{"formula": "adsorbate-free Rh (111) facet", "case": "surface Rh atom (bonded to H and 9 Rh, and to Si of the adsorbate; 0.1 Å above the adsorbate-free surface's top heavy atom; one of 2 alike) beside intact adsorbed SiH2, areal coverage of 1.01 per square nanometer", "xc": "PBEsol ΔSCF on r2SCAN+rVV10 geometries", "remark": "its lab check passed, but had no case like this; partly dissociated, with a bond stretched by over 18%; at best metastable, as a reacted form is lower", "Rh 3d5/2 BE (vs. E_F, one-point calibration to experiment) [eV]": 307.19, "Rh 3d5/2 BE shift from the substrate signal [eV]": -0.03}